First-principles data

rocksalt-structured AlN with 8.33% of its cation sites taken by Mg and 8.33% by Zr (fully relaxed Al$_{40}$Mg$_4$Zr$_4$N$_{48}$ supercell, one special quasi-random structure) was studied in r²SCAN+rVV10, where its Bader charge of Al (average) equals 2.54 e, its Bader charge of Zr (average) equals 2.36 e, its Bader charge of Mg (average) equals 1.71 e and its Bader charge of N (average) equals -2.45 e.
gaseous CFCl3 (name: trichlorofluoromethane) was studied in ωB97X-D3(BJ), where its C partial atomic charge (Hirshfeld) equals 0.10 e, its F partial atomic charge (Hirshfeld) equals -0.07 e and its net charge on each Cl atom from Hirshfeld population analysis equals -0.01 e.
Within ωB97M-V//r²SCAN+rVV10, the reaction Ru(EtCp)2 → Ru(EtCp)* + EtCp* (Ru(EtCp)2 = bis(ethylcyclopentadienyl)ruthenium) on bare noncrystalline Al$_2$O$_3$ (supercell area of 1.11 nm²) (remark: r2SCAN+rVV10 missed its lab check on barriers; includes a rearrangement of the surface; one patch of a glass that a learned potential made; the saddle covers only part of the step) is found to have a barrier height measured from the adsorbed state of 2.44 eV.
the gas-phase ligand exchange Pt(MeCp)(CH3)3 + AlI3 → Pt(MeCp)(CH3)2I + Al(CH3)I2 was studied in PW6B95-D3(BJ)//ωB97X-D3(BJ) (remark: not checked against measurements), where its reaction enthalpy ΔH$_r$ (298 K) equals 11.2 kJ/mol.
An O atom (bonded to 2 In and 2 Ga at 1.95 to 2.27 Å) in indium gallium oxide (amorphous, 1 In per 5 Ga) (quenched sample no. 1, free of defects) was studied in r²SCAN (remark: such values missed their lab check; a learned potential made the glass), where its ¹⁷O quadrupole coupling constant (C_Q) equals 3.26 MHz and its electric-field-gradient (EFG) asymmetry η equals 0.41.
gaseous RhCl(CO)2 was studied in PBE0-D3(BJ), where its μ$_D$ equals 2.63 D, its highest occupied molecular orbital (HOMO) level equals -7.83 eV, its calculated E$_{LUMO}$ − E$_{HOMO}$ equals 4.46 eV, its zero-point vibrational energy (ZPVE) equals 47.6 kJ/mol and its absolute entropy at 298 K and standard pressure equals 357 J/(mol K).
Within r²SCAN+rVV10, the reaction 1/2 H2(g) → H(surface) on diamond(100)(2×1) + 19.8 H/nm², adsorbed on the bare symmetric-dimer surface (cell area 1.01 nm²) (remark: this method missed its lab check on metals; a rebuilt layer, which a real surface needn't reach; r2SCAN+rVV10's magnetism here may be an artefact) is found to have a ΔE$_r$ averaged over coverage from 0 to this value of -1.58 eV and an incremental reaction energy, averaged from 15.8 per nm² up to this coverage of 0.11 eV.
Within ωB97M-V//ωB97X-D3(BJ), the gas-phase dissociative electron attachment e⁻ + GaBr3(CO) → GaBr2(CO)⁻ (as loosely held pieces) + Br (remark: not checked against measurements) is found to have an E$_{th}$ (thermochemical, 0 K) of 0.37 eV.
the elementary step MoOF$_3$* + * → MoOF$_2$* + F* on Mo(321) was studied in optB88-vdW//rev-vdW-DF2 (remark: this method puts whole depositions too far uphill), where its reaction energy for separately adsorbed reactants and products equals -0.75 eV.
Within HSE06 on r²SCAN+rVV10 geometries, antipolar HfO$_2$ (orthorhombic, Pbca, No. 61) with site occupancies of 12.5% Al (cation) and 6.25% F (anion) (fully relaxed Hf$_{28}$Al$_4$O$_{60}$F$_4$ supercell, one special quasi-random structure) (remark: not checked against measurements) is found to have a calculated band gap (counting any defect levels) of 5.88 eV.
Within HSE06, wurtzite-structure Al$_{0.83}$Sc$_{0.17}$N with 12.5% anion-site occupancy by oxygen and 4.17% charge-compensating metal-site vacancies (fully relaxed Al$_{38}$Sc$_8$N$_{42}$O$_6$ supercell, one special quasi-random structure) is found to have a basal-plane static dielectric constant at fixed strain of 8.10 and a static dielectric constant along c at fixed strain of 12.70.
Within r²SCAN ΔSCF on r²SCAN+rVV10 geometries, a C atom (bonded to 3 H and C; one of 2 alike) of gaseous diethylamine (HNEt2) (molecule in vacuo) is found to have a C 1s CEBE (vs. vacuum, calibrated to one measured line) of 290.54 eV, a C 1s binding energy shift relative to C bonded to 4 H in gas-phase CH$_4$ of -0.30 eV, a C 1s initial-state shift vs. C bound to 4 H in CH$_4$(g) of 0.22 eV and an electronic relaxation part of the carbon 1s XPS shift, referenced to C attached to 4 H in CH$_4$ vapour of -0.52 eV.
Within r²SCAN+rVV10, an unsupported 2-cation-layer HfO$_2$ (100) slab cleaved from the cubic Fm-3m phase (both faces clean, not allowed to lower its symmetry) (remark: not checked against measurements) is found to have a relative energy of the parent bulk polymorph, referenced to bulk monoclinic P21/c of 203.1 meV per cation.
The reaction C11H19O2* + H* → Hthd at a full inhibitor layer of 2,2,6,6-tetramethyl-3,5-heptanedione (enol) (bound by Hthd + OH* → C11H19O2* + H2O; 1.4 per nm²) on a-SiO$_2$ with an OH site density of 4.1 sites/nm² (supercell area of 1.45 nm²) was studied in transition-state theory on rev-vdW-DF2//r²SCAN+rVV10 (remark: r2SCAN+rVV10 missed its lab check on layers' densities and losses; one patch of a glass that a learned potential made; the reference surface relaxed to a lower form; the slab has a lower form), where its Arrhenius activation energy E$_a$,f of the forward step, T = 250 °C equals 2.18 eV, its log10 k$_{fwd}$ (k$_{fwd}$ in s⁻¹) at 250 °C equals -7.8, its log10 of the reverse rate constant in s⁻¹ at 250 °C equals 10.4, its Arrhenius activation energy for desorption of the gaseous product at 250 °C equals 0.93 eV and its 250 °C desorption rate constant of the gaseous product, as log10(k/s⁻¹) equals 8.5.
Within r²SCAN ΔSCF on r²SCAN+rVV10 geometries, a C atom (in C2H5Zn; bonded to 3 H and C) of the adsorbed product of the step O-H* + ZnEt2 → O-ZnEt* + C2H6 on InGaZnO$_4$ (amorphous, 6.9 surface OH per nm²) (θ = 0.86 nm⁻²) (remark: its lab check passed, but had no case like this; one small patch, and a learned potential made the glass; the surface is metastable, as it has a lower form; the product may have lower forms) is found to have an E$_B$(C 1s) (adsorbate-free surface E$_{vac}$ = 0, calibrated to one experimental line) of 289.40 eV.
An O atom (neighbours Ga at 1.82 Å (which has 4 O), Zn at 1.97 Å (3 O), Zn at 1.98 Å (4 O); 2.76 Å from the defect) at interstitial H (charge -1; as H on metal; nearest metals Zn at 1.7 Å, Zn at 1.9 Å, Ga at 2.4 Å, Ga at 3.2 Å and Zn at 3.3 Å) in gallium zinc oxide (amorphous, 1 Ga per 1 Zn) was studied in LAK on r²SCAN geometries (remark: such values missed their lab check; a learned potential made the glass; usually not the lowest form at this charge), where its ¹⁷O quadrupole coupling constant (C_Q) equals 3.84 MHz and its electric-field-gradient (EFG) asymmetry η equals 0.43.
Within r²SCAN+rVV10, the reaction O-H* + O-Sn(NMe2)3* → (O)2Sn(NMe2)2* + HNMe2 (later ligand exchange; following O-H* + Sn(NMe2)4 → O-Sn(NMe2)3* + HNMe2; the grafted Sn is bonded to one O and one OH of the surface) on hydroxylated rutile SnO$_2$(110) with 4.7 on-top OH and 4.7 bridging OH per square nanometre (surface supercell of 1.29 nm²) (remark: other bonds change too; sensitive to the slab's thickness) is found to have a zero-point energy correction to the reaction energy to the separated products of 0.01 eV.
A Ga atom (neighbours O at 1.82, 1.85, 1.87 and 1.87 Å; nearest metal Ga at 2.79 Å; 4.12 Å from the defect) at an O vacancy (charge +1; the missing O was bonded to 3 Ga; nearest metals Ga at 1.6 Å, Ga at 2.3 Å, Ga at 2.5 Å, Ga at 2.9 Å and Ga at 3.3 Å) in amorphous Ga-Zn oxide (Ga:Zn = 5:1) was studied in HSE06 on r²SCAN geometries (remark: a learned potential made the glass; it may ionize in a larger cell; this form is never the stable one in HSE06), where its integrated s spin density within the atom's PAW sphere equals 0.007 electrons, its p-projected spin density integrated over the atomic PAW sphere equals 0.004 electrons and its l = 2 spin population in the atom's PAW augmentation sphere equals 0.001 electrons.
the reaction Ru(chd)(CO)3* → Ru(cyclo[CH2CHCHCHCHCH])(CO)3* + H* on Ru(0001) precovered with 1.3 chd per nm² (1.59 nm² cell, chd: 1,3-cyclohexadiene) was studied in harmonic transition-state theory on r²SCAN+rVV10//rev-vdW-DF2 (remark: the same calculation in rev-vdW-DF2 missed its lab check on clean surfaces' barriers; the search may have missed a lower arrangement of the layer; may be too fast, as any rise to the separated fragments isn't counted), where its base-10 logarithm of the forward reaction rate constant in s⁻¹ at 200 °C equals 8.8, its base-10 logarithm of the forward reaction rate constant in s⁻¹ at 300 °C equals 9.8, its base-10 logarithm of the forward reaction rate constant in s⁻¹ at 400 °C equals 10.5 and its log₁₀ of the reaction probability per gas-surface collision at 300 °C, without blocking by the layer equals 0.0.
The B step edge (close-packed, triangular microfacet) on the (111) face of CoSi$_2$ (CaF2 type, unreconstructed, intact Si-Co-Si terrace layer, step height 1 layer, vicinal plane (553), terrace width 14.1 Å, 3rd lowest-energy edge (PBEsol, midpoint μ), min. CN = 4 at Co, ΔN_Si = −1 per period vs. bulk + terraces) was studied in PBEsol, where its relaxation-induced lowering of the step energy E$_{step}$ per repeat unit along the edge equals 139 meV, its total coordination deficit per step period relative to the terraces (r$_{cut}$ = 2.76 Å) equals 3.33, its translational period parallel to the ledge equals 3.76 Å and its ledge height equals 3.07 Å.
the gas-phase dissociative electron attachment e⁻ + BaF2 → BaF⁻ + F was studied in B2GP-PLYP-D3(BJ)//ωB97X-D3(BJ) (remark: not checked against measurements), where its E$_{th}$ (thermochemical, 0 K) equals 5.20 eV.
Within optB88-vdW//rev-vdW-DF2, the elementary step CH$_3$* + * → CH$_2$* + H* on Ni(111) (remark: the same calculation in rev-vdW-DF2 missed its lab check) is found to have an activation energy from the adsorbed reactant of 0.69 eV.
Within HSE06, Mn on Zr's site in monoclinic ZrO2 [P21/c] (in its lowest form at each charge) (remark: the supercell may bias an open shell's anisotropy; not checked against measurements) is found to have a CTL (-1/-2) referenced to the valence band edge, cell volume changed hydrostatically by -1.5% of 2.882 eV, a CTL (-1/-2) referenced to the valence band edge, cell volume changed hydrostatically by +1.5% of 2.727 eV, an ε(-1/-2) − E$_{VBM}$ at -2% biaxial (001) strain of 3.147 eV, an ε(-1/-2) − E$_{VBM}$ at +2% biaxial (001) strain of 2.573 eV, a Fermi level above E$_V$ at which the stable charge state changes between -1 and -2, at -1% strain under uniaxial stress along [100] of 2.854 eV and a Fermi level above E$_V$ at which the stable charge state changes between -1 and -2, at +1% strain under uniaxial stress along [100] of 2.743 eV.
the gas-phase reaction Rh(MeCp)(C2H4)2 + NH3 → Rh(NH2)(C2H4)2 + MeCpH was studied in ωB97M-V//PBE0-D3(BJ) (remark: not checked against measurements), where its ΔrH(298 K) equals 210.6 kJ/mol, its reaction free energy at 298 K and 1 bar equals 198 kJ/mol, its reaction free energy at 500 K and 1 bar equals 187 kJ/mol and its reaction free energy at 700 K and 1 bar equals 177 kJ/mol.
Within r²SCAN, wurtzite Al0.75Sc0.25N with Ga on 8.33% of the cation sites ((0001) film at -1% biaxial strain, one quasi-random Al32Sc12Ga4N48 cell, uniform polarization reversal through the layered hexagonal structure) (remark: not checked against measurements) is found to have a ΔE$_{sw}$ (switching barrier) of 388.5 meV per formula unit and an energy offset of the reversed-polarization state from the starting state, without dopant migration of 5.4 meV per formula unit.
Within scalar-relativistic CCSD(T), an isolated pair of neutral Na and Os atoms (lowest electronic state found, relative to the separate atoms) (remark: not checked against measurements; lacks spin-orbit coupling, which matters here) is found to have a V(r = 1.5 Å) of 11.55 eV, a V(r = 1.6 Å) of 7.944 eV, a V(r = 1.8 Å) of 3.178 eV, a V(r = 2 Å) of 0.821 eV, a V(r = 2.2 Å) of -0.364 eV and a V(r = 2.4 Å) of -0.918 eV.
a 2D Ga$_2$S$_3$ monolayer of the α-In$_2$Se$_3$ structure type (with -4% biaxial strain applied, after relaxing an initially polar structure, 4-fold metal sites below 6-fold metal sites) was studied in r²SCAN (remark: not checked against measurements), where its in-plane lattice constant equals 3.464 Å, its vertical centre-to-centre distance between the highest and lowest atoms equals 6.04 Å, its height of the middle anion above the metals' mean equals 0.308 Å, its out-of-plane polarization P_2D (positive upward) equals -14.88 pC/m, its electrostatic potential offset of the upper vacuum from the lower vacuum equals -1.680 V and its mean in-plane 2D stress (positive if tensile) equals -7.57 N/m.
Within RPBE//rev-vdW-DF2, the reaction 1/2 RuSi(s) + SiH3N(CH3)2(g) → 1/4 Ru2Si3(s) + 1/4 Si3N4(s) + 1/2 H2(g) + 2 CH4(g) (remark: not checked against measurements) is found to have an electronic energy of reaction of -3.00 eV, a free energy change of the reaction at 200 °C, 1 bar of each gas of -3.67 eV, a free energy change of the reaction at 300 °C, 1 bar of each gas of -3.81 eV and a free energy change of the reaction at 400 °C, 1 bar of each gas of -3.94 eV.
the reaction SiCl3I* → SiCl2I* + Cl* on Si-terminated TiSi(210) (axes b < c < a) was studied in r²SCAN+rVV10//rev-vdW-DF2 (remark: the same calculation in rev-vdW-DF2 missed its lab check; DFT didn't follow the whole path), where its activation energy from the adsorbed reactant equals 0.34 eV and its apparent activation energy relative to the gas-phase reactant equals -0.49 eV.
B-doped wurtzite GaN with B on 16.7% of cation sites ((0001) epitaxial film, -1% biaxial strain, alloy modeled by one Ga$_{40}$B$_8$N$_{48}$ SQS) was studied in r²SCAN+rVV10, where its average Born effective charge of Ga perpendicular to the c axis equals 2.60 e, its mean BEC of Ga along c equals 2.76 e, its average Born effective charge of B perpendicular to the c axis equals 2.39 e, its mean BEC of B along c equals 2.44 e, its average Born effective charge of N perpendicular to the c axis equals -2.56 e and its mean BEC of N along c equals -2.71 e.
Within scalar-relativistic r²SCAN, the isolated neutral O–Nb diatomic system (lowest electronic state found, classical scattering, repulsive part of the potential, O projectile on a stationary Nb target, lab-frame energy) (remark: not checked against measurements) is found to have a stopping cross section due to elastic nuclear collisions at 117 eV of 73.6 eV Å², a stopping cross section due to elastic nuclear collisions at 352 eV of 139 eV Å², a stopping cross section due to elastic nuclear collisions at 1172 eV of 233 eV Å² and a stopping cross section due to elastic nuclear collisions at 3517 eV of 313 eV Å².
an isolated pair of neutral Rh and Ag atoms (lowest electronic state found, relative to the separate atoms) was studied in scalar-relativistic LDA (remark: not checked against measurements), where its V(r = 2.4 Å) equals -2.514 eV.